r²SCAN on HSE06 geometries run on 4H-carborundum, pair made of a carbon-on-silicon antisite and a gallium-on-silicon substitution, 4H polytype, charge 0, spin 1/2, on the hexagonal site of Si and the quasi-cubic site of Si, about Cs symmetry, nucleus: C with 4 Si at 1.88 to 1.89 Å, 2.97 Å from the atom with the most spin, mean of 2 alike (remark: in a test radical the isotropic part was over 25% off the all-electron value) finished: carbon-13 contact hyperfine coupling = 11.5 MHz, ¹³C anisotropic hyperfine parameter b (A∥ = a + 2b) = 6.50 MHz
r²SCAN on r²SCAN+rVV10 geometries run on Hf2Si2O5N2 in the amorphous state, one H2O molecule, at the minimum-energy site of one simulation cell, centre 2.45 Å from the closest atom of the guest-free glass, closest contact H···O = 1.98 Å (remark: not checked against measurements; a learned potential made the glass; for the intact gas, which may also react with the glass) finished: insertion energy (from the gas phase, negative when bound) = -1.07 eV
r²SCAN run on amorphous oxide with a metal composition of In:Ga:Zn = 1:1:4, O atom (bonded to 2 In and 1 Ga; 3.08 Å from the defect) at an O vacancy (charge +2; the missing O was bonded to 1 In and 3 Zn; nearest metals Zn at 1.8 Å, Zn at 2.0 Å, Zn at 2.2 Å, In at 2.4 Å and Ga at 3.5 Å) (remark: such values missed their lab check; a learned potential made the glass) finished: nuclear quadrupole coupling constant C_Q of ¹⁷O = 4.21 MHz, asymmetry parameter of the nuclear quadrupole interaction = 0.84
LDA on r²SCAN+rVV10 geometries run on a free-standing (001) film of 6 cation layers cut from monoclinic (P21/c) HfO2, 2×1 cell, bare, doped with 2 Sm for Hf and 1 O vacancy per 53 Å² cell, dopants in the outermost cation layer (remark: the same calculation in r2SCAN+rVV10 missed its lab check; includes a lasting rearrangement of the host; the doped film is only metastable with the dopants in the middle) finished: ΔE_seg from the slab center, negative if favorable = -1.468 eV per Sm
r²SCAN run on regular Ge-Ge bond near the interface of GeO2 on Ge(001) after nitridation of the GeO2, with 2 F atoms added, located in Ge, interface 2 at a distance of 1.1 Å (remark: one site in one model; shallow levels aren't counted) finished: stable charge q for EV ≤ EF ≤ EC of Ge = 0.00 e
RPBE on r²SCAN geometries run on Ga atom occupying an Ni site in amorphous Ni50Ta50, arithmetic mean over sites (remark: not checked against measurements; a learned potential made the glass; only 2 sites gave a value) finished: E_sub with μ_Ga and μ_Ni set to the bulk elements = 0.12 eV
harmonic transition-state theory on optB88-vdW//rev-vdW-DF2 run on dissociation of adsorbed AlCl2F into AlCl2* and F* on Al-terminated Ni2Al3(10-11) (remark: the same calculation in rev-vdW-DF2 missed its lab check on barriers) finished: 200 °C forward rate constant, log10(k/s⁻¹) = 6.9, 300 °C forward rate constant, log10(k/s⁻¹) = 8.0, 400 °C forward rate constant, log10(k/s⁻¹) = 8.8, base-10 logarithm of the per-site reverse rate constant in s⁻¹ at 300 °C and unit coverages = 10.5, log10 of the reaction probability per gas-surface collision at 300 °C = 0.0
HSE06 ΔSCF on r²SCAN+rVV10 geometries run on α-cristobalite SiO2 (101) with silanol number αOH = 4.9 nm⁻² (single silanols), N atom (in a molecule with no bond to the surface; bonded to 2 C and Si; accepting an H bond from O) of intact adsorbed SiH3(NEt2), adsorption density 0.61 nm⁻² (remark: its lab check passed, but had no case like this) finished: EB(N 1s) (adsorbate-free surface E_vac = 0, calibrated to one experimental line) = 404.46 eV
rev-vdW-DF2 run on solid Mo(C11H19N2)2(NtBu)Cl2 (C11H19N2 has SMILES CC(C)(C)c1cc(C(C)(C)C)[n-]n1), molecular crystal in P21/c with Z = 4 in the primitive cell, ordered approximant of a disordered structure finished: ρ_calc = 1.313 g/cm^3, unit cell dimension along the unique axis = 17.081 Å
ωB97X-D3(BJ) run on exit-channel complex of the gas-phase HfF4 + In(CH3)3 → Hf(CH3)F3 + In(CH3)2F ligand exchange, multiplicity = 1 finished: Hf–F distance (bond broken in the reaction) = 2.09 Å, MBO of the Hf–F bond that breaks in the reaction = 0.52, In–C distance (bond broken in the reaction) = 4.38 Å, MBO of the In–C bond that breaks in the reaction = 0.00, distance between the Hf and C atoms that become bonded in the reaction = 2.20 Å, Hf-C Mayer bond order (bond formed by the reaction) = 1.05
LAK ΔSCF on r²SCAN geometries run on amorphous ternary oxide containing indium and gallium in a mole ratio of 1 to 5, O atom (of a hydroxyl; neighbours Ga at 1.89 Å (which has 4 O), Ga at 2.03 Å (6 O); H at 0.974 Å; 0.97 Å from the defect) at interstitial H (charge +1; as a hydroxyl; nearest metals Ga at 2.3 Å, Ga at 2.5 Å, Ga at 2.5 Å, Ga at 2.7 Å and Ga at 3.2 Å) (remark: a learned potential made the glass; without the cell's charged background, about 0.2 eV higher per unit of positive charge) finished: O 1s core-level shift (CLS) from the mean O binding energy in the pristine film = 1.64 eV
r²SCAN run on 1L Ga2SSe2 (α-In2Se3 prototype, bottom→top Se-Ga-S-Ga-Se), in a form that is polar, but stacked as AbBaC, on the polar form's lattice (remark: not checked against measurements) finished: total-energy difference E − E(polar) = 11.57 meV per 5-atom cell
r²SCAN+rVV10 run on vacuum-separated HfO2 (100) slab containing 6 cation planes and constructed from the non-centrosymmetric orthorhombic structure (space group Pca2_1), c is the polar axis, 3 O exchanged for 2 N, 1× per 25 Å² on each surface (remark: not checked against measurements) finished: longitudinal surface stress along the 5.01 Å edge of the surface cell (negative if compressive) = -2.78 N/m, surface stress component perpendicular to the 5.01 Å axis (positive in tension) = -1.62 N/m, absolute value of the shear surface stress τxy with x parallel to the 5.01 Å lattice vector = 4.94 N/m
r²SCAN+rVV10 run on amorphous Si3N4 with F and NH surface densities of 4.3 and 4.3 nm⁻², respectively, etch step (*N)3SiF + H(g) → (*N)2SiF• + *NH (H• breaking the Si-N back bond, from the N side), site Si initially bonded to F (1.58 Å), N (1.73 Å), N (1.77 Å) and N (1.80 Å), breaking the 1.73 Å bond, 1.16 nm² cell (remark: its edge-sharing tetrahedra may be unusually reactive; one patch of a glass that a learned potential made; one site of one small amorphous model; other bonds change too; the surface is metastable, as it has a lower form) finished: calculated HOMO–LUMO gap of the thin slab with the reaction products adsorbed, including surface states = 1.46 eV
r²SCAN run on amorphous oxide with a metal composition of In:Ga:Zn = 2:1:3, In atom (with a share of the trapped electrons; neighbours O at 2.05, 2.18, 2.50 and 2.50 Å; nearest metal In at 2.72 Å; 1.36 Å from the defect) at an O vacancy holding one H (charge -1; as H on metal; the missing O was bonded to 2 In and 2 Zn; nearest metals In at 1.4 Å, In at 2.3 Å, Zn at 2.4 Å, Zn at 3.1 Å and Zn at 3.1 Å) (remark: such values missed their lab check, which had only other elements; a learned potential made the glass; it may ionize in a larger cell; metals trap two of the electrons, and in HSE06 such forms are almost never as stable as charge +1) finished: ¹¹⁵In quadrupole coupling C_Q (eQV_zz/h) = -406 MHz, asymmetry parameter of the nuclear quadrupole interaction = 0.88
rev-vdW-DF2 run on bare Ir(111), band of the Ir-H stretch of IrH bonded to 9 Ir and Si (one mode per cell) at the reacting site after the step SiH3* → SiH2* + H* (earlier: SiH4 dissociates at its bond to H), 1.0 nm² cell (remark: not checked against measurements; one H had left the Si atom beforehand, which the equation doesn't show; the product may have lower forms) finished: IR band intensity per simulation cell (electric field along the surface normal) = 0.4 km/mol
PBEsol on HSE06 geometries run on hexagonal gallium mononitride, pair made of an iron-on-gallium substitution and an oxygen-on-nitrogen substitution, charge 0, spin 2, about Cs symmetry, nucleus: Ga with 4 N at 1.92 to 1.96 Å, 3.09 Å from the atom with the most spin, mean of 2 alike (remark: the isotropic part lacks core polarization) finished: isotropic hf interaction constant a of ⁶⁹Ga = 10.6 MHz, Ga-69 dipolar hyperfine constant A_dip (A∥ = A_iso + 2A_dip) = 0.90 MHz
HSE06 on r²SCAN geometries run on amorphous oxide with a metal composition of In:Ga:Zn = 1:2:1, O atom (bonded to 1 In, 1 Ga and 1 Zn; 3.24 Å from the defect) at an O vacancy (charge 0; the missing O was bonded to 1 In and 2 Ga; nearest metals Ga at 1.6 Å, In at 1.9 Å, Ga at 2.4 Å, Zn at 2.8 Å and In at 3.6 Å) (remark: such values missed their lab check; a learned potential made the glass) finished: nuclear quadrupole coupling constant C_Q of ¹⁷O = 6.64 MHz
r²SCAN run on amorphous ternary oxide containing indium and gallium in a mole ratio of 1 to 2, In atom (bonded to 6 O; 3.66 Å from the defect) at an O vacancy holding two H (charge 0; as two H on metals; the missing O was bonded to 2 In and 1 Ga; nearest metals Ga at 1.9 Å, Ga at 2.7 Å, In at 2.9 Å, Ga at 3.2 Å and In at 3.3 Å) (remark: not checked against measurements; a learned potential made the glass; with the core hole its sign may differ) finished: initial-state In 1s core-level shift (CLS) from the mean In binding energy in the defect-free film = -0.74 eV, initial-state indium 1s core-electron binding energy minus that of the same atom without the defect = -0.25 eV
r²SCAN run on elemental ruthenium (Ru) (P63/mmc, hexagonal), cleavage through a sheet of Pt on Ru sites in the (0001) plane, Pt areal density 3.95 nm⁻², i.e. 1 per 4 in-plane primitive cells, uncharged cell, interlayer spacing 2.13 Å at the cut (remark: not checked against measurements) finished: change in rigid work of separation per Pt atom relative to the pure crystal = -0.88 eV, σ_max of the rigid traction–separation curve = 37.3 GPa, relative change in cohesive strength (peak traction) vs. the pure crystal = -5.9 %
PBE0-D3(BJ) on r²SCAN+rVV10 geometries run on hydrogenated amorphous silicon-carbon alloy (a-SiC:H) with 42 at.% H (model composition Si40C44H60), reaction Si-Si + H2S → Si-SH + H-Si of one molecule with one Si-Si bond, one typical site, d(Si–Si) = 2.47 Å, attacked Si bound to 3 C + 1 Si, leaving Si to 3 C + 1 Si, ∠(attacked–leaving–neighbor) = 101°, 110°, 119° (remark: barely checked against measurements; the glass is a bond-switching model; probably about 0.2 eV too low, to judge by coupled cluster on molecules) finished: ETS (vs. free gas + empty glass) = 2.45 eV, activation barrier ΔE‡ referenced to the molecule's most stable precursor state at the bond = 0.68 eV
PBEsol (partly with r²SCAN force constants) + T-matrix and Boltzmann transport run on zinc blende gallium monophosphide, ruthenium-on-gallium substitution, charge state +1, free-carrier scattering neglected, defect concentration 1 × 10²⁰ cm⁻³ (remark: the same calculation in r2SCAN missed its lab check on dopants that give free carriers; the defect's scattering is probably a little low; from a small supercell, whose images affect the defect strongly) finished: κ_lat at 300 K with the defect modeled as a pure force-constant perturbation = 69.2 W/m·K
PBE0-D3(BJ) on r²SCAN+rVV10 geometries run on amorphous organosilicate dielectric (SiCOH) containing one -CH3 group per silicon atom (simulated as Si22C22O33H66), reaction Si-O + H2S → Si-SH + H-O of one molecule with one Si-O bond, scission of one 1.64 Å bond chosen for its low-lying transition state, with 3 O and 1 C around the attacked silicon and 2 Si subtending 127° at the leaving oxygen (remark: the glass is a bond-switching model) finished: calculated E_LUMO − E_HOMO at Γ for the starting cell without the molecule = 7.60 eV, calculated band gap Eg of the simulation cell (Γ point, pre-reactive complex) = 7.08 eV, calculated transition-state band gap at Γ = 6.59 eV, calculated Eg(Γ) of the product cell = 7.22 eV
r²SCAN run on B at the Σ19 (331) symmetric tilt boundary about the [1-10] axis in fcc Cu, 1 solute atom per 1.11 nm² (remark: only its sign was checked against measurements) finished: ΔW_sep per solute atom (Rice-Wang), solute at the most stable site of either fracture surface, negative for embrittlement = 0.92 eV, ΔW_sep per unit area with the solute on its preferred fracture surface, at the most stable site = 0.13 J/m^2